Task: estimate the RPBE-D3//r2SCAN+rVV10 result for Sn(NMe2)4 adsorbed on dried amorphous SiO2, with strained, exposed Si and 1.4 free OH per nm² (associative (non-dissociative) adsorption at 0.69 nm⁻²) (remark: the same calculation in r2SCAN+rVV10 missed its lab check; one small patch, and a learned potential made the glass; the surface is metastable, as it has a lower form).
Answer: adsorption energy (negative if bound) -2.89 eV